DFT results

r2SCAN gives CaNiPt4 [P-6m2] a density of 14.00 g/cm³, an energy above competing phases of 69 meV/atom, a cohesive energy of 5.43 eV/atom and a states at Fermi level of 0.62 per eV per atom.
r2SCAN predicts that CuIrNi40Te32 [Pm] has a density of 7.97 g/cm³, an energy above competing phases of 18 meV/atom, a cohesive energy of 3.80 eV/atom and a states at Fermi level of 0.63 per eV per atom.
r2SCAN predicts that CoGa2Rh [Fm-3m] (NM calculation) has a density of 9.92 g/cm³, a cohesive energy of 4.37 eV/atom and a states at Fermi level of 0.411 per eV per atom.
r2SCAN gives IrMg2O16Pt2Ru3 [Imm2] a density of 7.75 g/cm³, an energy above competing phases of 15 meV/atom and a cohesive energy of 4.85 eV/atom.
rev-vdW-DF2 predicts that AsF5 [P63/mmc] has a density of 3.11 g/cm³ and an energy above competing phases of -291 meV/atom.
r2SCAN+D4 gives V3Se3I [P3m1] a density of 5.62 g/cm³ and an energy above competing phases of 71 meV/atom.
r2SCAN gives Ti24N31 [C2/m] a density of 4.56 g/cm³, an energy above competing phases of 89 meV/atom, a cohesive energy of 6.39 eV/atom and a states at Fermi level of 0.13 per eV per atom.
r2SCAN predicts that Al5Co3MnNi [R3m] has a density of 5.85 g/cm³, an energy above competing phases of 41 meV/atom, a cohesive energy of 4.49 eV/atom and a states at Fermi level of 0.26 per eV per atom.
r2SCAN gives YCu2Al3 [P6/mmm] a density of 5.00 g/cm³, an energy above competing phases of -7 meV/atom, a cohesive energy of 4.26 eV/atom and a states at Fermi level of 0.25 per eV per atom.
r2SCAN predicts that BeMnSiV5 [Pmm2] has a density of 5.87 g/cm³, an energy above competing phases of 113 meV/atom, a cohesive energy of 4.64 eV/atom and a states at Fermi level of 1.25 per eV per atom.
r2SCAN predicts that RuIr2O6 [P42/mnm] has a density of 10.16 g/cm³, an energy above competing phases of -2 meV/atom, a cohesive energy of 5.22 eV/atom and a states at Fermi level of 0.36 per eV per atom.
r2SCAN predicts that C8Mo4TaZr3 [P63/mmc] has a density of 8.64 g/cm³, an energy above competing phases of 40 meV/atom, a cohesive energy of 7.30 eV/atom and a states at Fermi level of 0.18 per eV per atom.
r2SCAN+rVV10 gives Cr2TiO8 [C2/m] a density of 3.27 g/cm³, an energy above competing phases of 0 meV/atom and a cohesive energy of 5.36 eV/atom.
r2SCAN gives Ba2IrPd [P-3m1] a density of 7.92 g/cm³, a cohesive energy of 4.15 eV/atom and a states at Fermi level of 0.639 per eV per atom.
r2SCAN+rVV10 predicts that CsAgTeS3 [P21/c] has a density of 4.43 g/cm³, an energy above competing phases of -30 meV/atom and a cohesive energy of 3.15 eV/atom.
r2SCAN predicts that NiO24Ti11 [C2/m] has a density of 3.98 g/cm³, an energy above competing phases of 34 meV/atom and a cohesive energy of 6.54 eV/atom.